{"formula": "Be4CdZn3Te8", "sg": "P3m1", "xc": "r2SCAN meta-GGA", "volume per atom [Å3/atom]": 26.3}
{"formula": "TiZr2N", "sg": "Immm", "xc": "rev-vdW-DF2", "remark": "doubtful: it includes the strain energy of another functional's geometry", "enthalpy of formation [eV atom⁻¹]": -1.03}
{"formula": "Mg2Y3Hf", "sg": "P4/mmm", "xc": "r2SCAN meta-GGA", "remark": "without LO-TO splitting", "highest Γ-point phonon frequency [cm-1]": 227}
{"formula": "Fe5Si", "sg": "Cmmm", "xc": "r2SCAN meta-GGA", "magnetic moment [μB/atom]": 2.10}
{"formula": "TiMo2Ru", "sg": "Immm", "case": "in the unit cell of TiV2Ru", "xc": "HSE06 hybrid DFT", "computed E_gap [eV]": 0.00}
{"formula": "Ba2SrO3", "sg": "Cmcm", "xc": "rigid-ion Morse (force field)", "volume per atom [Å3/atom]": 19.6}
{"formula": "Co3Cu", "sg": "P4/mmm", "xc": "r2SCAN meta-GGA", "enthalpy of formation [eV atom⁻¹]": 0.06}
{"formula": "Y2Ru2Ga", "sg": "Immm", "xc": "HSE06 hybrid DFT", "lowest zone-centre optic mode frequency (negative when imaginary) [cm-1]": 101.3}
{"formula": "L10 MnPd", "sg": "P4/mmm", "case": "+1% biaxial strain parallel to (001), zero out-of-plane strain", "xc": "DFT (PBEsol)", "magnetic moment [μB/atom]": 0.00}
{"formula": "CsK4H5", "sg": "C2/m", "case": "biaxially strained by -1.5% in the (001) plane", "xc": "r2SCAN meta-GGA", "lowest zone-centre optic mode frequency (negative when imaginary) [cm-1]": 46.14, "average ε∞": 2.687, "polarization-averaged long-wavelength refractive index": 1.639}
{"formula": "Mg2Zn3S5", "sg": "I-4m2", "case": "on the lattice of Mg2Zn3Se5", "xc": "WC", "computed minimum direct band gap [eV]": 1.940}
{"formula": "GdSc4", "sg": "I4/mmm", "xc": "r2SCAN meta-GGA", "enthalpy of formation [eV atom⁻¹]": 0.08}
{"formula": "SrCaMgAsBi", "sg": "Cmc21", "xc": "DD-RSH-CAM", "computed E_gap [eV]": 1.26}
{"formula": "W2STe3", "sg": "P-3m1", "xc": "r2SCAN meta-GGA", "remark": "doubtful: the gap is so narrow that the bands may be crossed or inverted", "computed minimum direct band gap [eV]": 1.110}
{"formula": "Sc2CdSi2", "sg": "P4/mbm", "xc": "DFT (PBEsol)", "enthalpy of formation [eV atom⁻¹]": -0.69}
{"formula": "Ta2MoNi", "sg": "P4/mmm", "xc": "DFT (PBEsol)", "volume per atom [Å3/atom]": 15.2}
{"formula": "HfZrPtTeS5", "sg": "Cm", "xc": "r2SCAN+rVV10", "mass per unit volume [g/cm³]": 5.963, "average nearest-neighbor distance ⟨dNN⟩ [Å]": 2.484, "lattice parameter a [Å]": 13.66, "lattice parameter b [Å]": 3.635, "cell parameter along the c axis [Å]": 8.942, "angle between the a and c axes of the conventional cell [deg]": 109.2}
{"formula": "L10 iron platinum", "sg": "P4/mmm", "case": "+3% uniaxial deformation along [100]", "xc": "DFT (PBEsol)", "computed E_gap [eV]": 0.00}
{"formula": "MgHgSe2", "sg": "I-42d", "case": "-1% uniaxial deformation along [001]", "xc": "PET-OMat-S (machine-learned potential)", "lowest zone-centre optic mode frequency (negative when imaginary) [cm-1]": 29.88}
{"formula": "BaPd2Cu3", "sg": "P6/mmm", "xc": "r2SCAN meta-GGA", "enthalpy of formation [eV atom⁻¹]": -0.24}
{"formula": "Li4OI2", "sg": "I4/mmm", "xc": "HSE06 hybrid DFT", "computed minimum direct band gap [eV]": 5.742}
{"formula": "RuRh2Pt", "sg": "I-4m2", "xc": "SevenNet-l3i5 (machine-learned potential)", "remark": "without LO-TO splitting", "highest Γ-point phonon frequency [cm-1]": 198}
{"formula": "ZrIr2Ni", "sg": "P4/mmm", "xc": "PET-OMat-S (machine-learned potential)", "Voigt–Reuss–Hill shear modulus [GPa]": 121.2, "Hill-averaged Young's modulus [GPa]": 310.9, "elastic tensor component C11 [GPa]": 359.0, "elastic tensor component C12 [GPa]": 170.6, "elastic tensor component C13 [GPa]": 184.0, "elastic tensor component C33 [GPa]": 343.9}
{"formula": "Sr4Y3Sc5O16", "sg": "Pm", "xc": "r2SCAN meta-GGA", "εs": 19.6}
{"formula": "Li2TiI6", "sg": "R-3", "xc": "PET-OMAD-S+D3(BJ) (machine-learned potential)", "incompressibility [GPa]": 23}
{"formula": "RbSc2Cl7", "sg": "Cmmm", "case": "biaxially strained by +1.5% in the (001) plane", "xc": "HSE06 hybrid DFT", "computed E_gap [eV]": 3.87}
{"formula": "BeCd3S2Te2", "sg": "R3m", "xc": "AK13", "direction-averaged hole mass mh (harmonic mean) [m₀]": 0.476}
{"formula": "K3RbLi2Bi2", "sg": "Pm", "xc": "r2SCAN meta-GGA", "enthalpy of formation [eV atom⁻¹]": -0.55}
{"formula": "NbVPd8", "sg": "Cmmm", "xc": "HSE06 hybrid DFT", "computed E_gap [eV]": 0.00}
{"formula": "MgZnPbSnS4", "sg": "P2/m", "case": "+1.2% uniaxial deformation along [010]", "xc": "HSE06 hybrid DFT", "computed E_gap [eV]": 0.48}
{"formula": "RbKTl2Br2Cl2", "sg": "P2/m", "xc": "HSE06 hybrid DFT", "maximum zone-centre vibrational frequency of the computational cell [cm-1]": 120.8, "mixing energy relative to RbKTl2Cl4 and RbKTl2Br4 in the P2/m structure [meV atom⁻¹]": 9.734}
{"formula": "GeSiO4", "sg": "Cc", "xc": "DD-r2SCANH", "computed minimum direct band gap [eV]": 9.416}